Q: What does r2SCAN+rVV10 give for MnVTe3 (space group P21/m)?
A: The elastic constant (C46) is 7.6 GPa.

Q: What does r2SCAN give for RhCeSe3 (space group Pnma)?
A: The hole mass (along b) is 0.42 m_e, the hole mass (along a) is 1.1 m_e and the hole mass (along c) is 1.3 m_e.

Q: What does r2SCAN give for PtIrZrSc (space group F-43m)?
A: The computed band gap with spin-orbit coupling is 0.00 eV.

Task: estimate the r2SCAN result for Sr2PdRhO6 (space group C2/m).
Answer: plasma frequency 0.96 eV, rms Fermi velocity 1.57 ×10⁵ m/s, resistivity times mean free path 110 ×10⁻¹⁶ Ω m², lowest plasma frequency 0.31 eV, highest plasma frequency 1.28 eV and resistivity times mean free path along best axis 73.0 ×10⁻¹⁶ Ω m²

Task: estimate the r2SCAN+rVV10 result for Hg3Te2Se (space group Imm2).
Answer: permittivity at 633 nm (ε1) 12 and permittivity at 633 nm (ε2) 11

Task: estimate the r2SCAN result for CaMgRh2Ge2 (space group P4mm).
Answer: interband ε2 (3 eV) 11 and interband ε2 (5 eV) 6.7

Task: estimate the r2SCAN result for Zn2Zr2Hf (space group P4/mbm).
Answer: plasma frequency 3.50 eV, rms Fermi velocity 2.72 ×10⁵ m/s, resistivity times mean free path 12.4 ×10⁻¹⁶ Ω m², lowest plasma frequency 2.57 eV, highest plasma frequency 4.85 eV and resistivity times mean free path along best axis 6.94 ×10⁻¹⁶ Ω m²

Q: What does HSE06 give for RhAgLiF5 (space group C2/c)?
A: The computed band gap is 3.53 eV.

Task: estimate the r2SCAN+rVV10 result for Hg2IBr (space group I4mm).
Answer: hole mass (in the ab plane) 0.67 m_e and hole mass (along c) 2.1 m_e

Q: What does r2SCAN give for Ag3Ca6Si5 (space group Cm)?
A: The computed band gap is 0.00 eV.

Task: estimate the r2SCAN result for lanarkite-type MoPb2O5.
Answer: hole mass (at 2° from c) 1.4 m_e, hole mass (along b) 1.8 m_e and hole mass (at 2° from the normal to the bc plane) 41 m_e

Task: estimate the r2SCAN result for ZnNi5 (space group C2/m).
Answer: electrons per atom (filled shells, Ni 3d) 8.9, band centre from the Fermi level (filled shells, Ni 3d) -2.14 eV, electrons per atom (filled shells, Zn 3d) 10 and band centre from the Fermi level (filled shells, Zn 3d) -7.55 eV

Q: What does r2SCAN give for ScZrCSe (space group P63mc)?
A: The mean Bader charge (Sc) is 1.68 e, the mean Bader charge (Zr) is 1.86 e, the mean Bader charge (C) is -2.22 e and the mean Bader charge (Se) is -1.32 e.

Task: estimate the r2SCAN result for HfCuNaS3 (space group P21/m).
Answer: electron mass (along b) 0.31 m_e, electron mass (at 2° from a) 0.75 m_e and electron mass (at 2° from the normal to the ab plane) 13 m_e

Task: estimate the r2SCAN+rVV10 result for SnAgP2Se6 (space group C2).
Answer: energy of formation -0.21 eV per atom

Q: What does r2SCAN give for Cr2CAs (space group R-3m)?
A: The log moment slope with log volume is 1.00 and the hydrostatic bulk modulus is 166 GPa.

Q: What does r2SCAN give for In2YCa (space group P4/mmm)?
A: The unscreened plasma energy of free electrons is 4.65 eV, the least unscreened plasma energy over polarisations is 4.45 eV, the lowest plasmon is 11.92 eV, the plasmonic quality −ε1/ε2 at 633 nm is 0.05, the sunlight absorbed by an opaque piece is 40 % and the daylight through a 10 nm film is 18 %.

Task: estimate the r2SCAN+rVV10 result for GdKCl4 (space group P-1).
Answer: field gradient Vzz (K) -0.76 ×10²¹ V/m², field gradient's asymmetry (K) 0.78, quadrupole coupling size (K) 1.11 MHz, highest NQR line (K) 0.611 MHz, field gradient Vzz (Gd) -9.81 ×10²¹ V/m² and field gradient's asymmetry (Gd) 0.79

Task: estimate the r2SCAN result for Ag4Mg8La (space group I4/mmm).
Answer: colour CIELAB (L*) 87, colour CIELAB (a*) -3, colour CIELAB (b*) 9 and colour CIELAB (C*) 10

Q: What does r2SCAN+rVV10 give for In9Ba19N9 (space group C2/m)?
A: The nearest neighbours (Ba–N) is 2.45 Å and the nearest neighbours (In–In) is 2.94 Å.

Q: What does r2SCAN+rVV10 give for La3P2Se (space group P-3m1)?
A: The volume is 27.8 Å³ per atom.

Q: What does r2SCAN give for AuAgHf2 (space group P4mm)?
A: The permittivity at 633 nm (ε1) is 8.0 and the permittivity at 633 nm (ε2) is 21.

Q: What does r2SCAN+rVV10 give for ScPTe (space group Pmmn)?
A: The unscreened plasma energy of free electrons is 5.14 eV, the least unscreened plasma energy over polarisations is 0.68 eV, the lowest plasmon is 17.54 eV, the sunlight absorbed by an opaque piece is 49 %, the daylight through a 10 nm film is 50 % and the width of hyperbolic range is 1.54 eV.

Q: What does r2SCAN+rVV10 give for NbNaOBr4 (space group C2)?
A: The energy above hull is 23 meV/atom, the cohesive energy is 3.99 eV/atom and the density is 4.16 g/cm³.

Q: What does r2SCAN+U give for Ni4MgCu3O12 (space group Im-3)?
A: The permittivity at 633 nm (ε1) is 1.7 and the permittivity at 633 nm (ε2) is 7.8.

Q: What does r2SCAN give for Zn5Sc6Ge (space group Cmmm)?
A: The states at the Fermi level is 0.77 per eV per atom.

Q: What does r2SCAN give for Zn2PtMgBa (space group Imm2)?
A: The unscreened plasma energy of free electrons is 4.64 eV, the least unscreened plasma energy over polarisations is 4.11 eV, the lowest plasmon is 10.59 eV, the plasmonic quality −ε1/ε2 at 633 nm is 1.1, the sunlight absorbed by an opaque piece is 31 % and the daylight through a 10 nm film is 38 %.

Task: estimate the r2SCAN result for Sn2Ti6P (space group P-62m).
Answer: colour CIELAB (L*) 74, colour CIELAB (a*) 6, colour CIELAB (b*) -3 and colour CIELAB (C*) 6

Task: estimate the r2SCAN result for InRhY4 (space group F-43m).
Answer: states at the Fermi level per eV per atom of its element (Y 4d) 0.60, states at the Fermi level per eV per atom of its element (Rh 4d) 0.14, states at the Fermi level per eV per atom of its element (In 5s) 0.008 and states at the Fermi level per eV per atom of its element (In 5p) 0.26

Q: What does r2SCAN+U+rVV10 give for FeF3·9H2O (space group R3)?
A: The magnetisation is 0.21 T.

Task: estimate the r2SCAN result for PtFe2W (space group I-4m2).
Answer: absorption of a small sphere in water (400 to 700 nm) 7.9 μm²/μm³ and absorption of a small sphere in water (700 to 1350 nm) 3.9 μm²/μm³

Task: estimate the r2SCAN+rVV10 result for CuTa2F12 (space group P-1).
Answer: elastic constant (C44) 15.8 GPa, elastic constant (C55) 21.3 GPa, elastic constant (C66) 13.6 GPa, elastic constant (C14) -1.4 GPa, elastic constant (C15) -0.5 GPa and elastic constant (C16) -1.6 GPa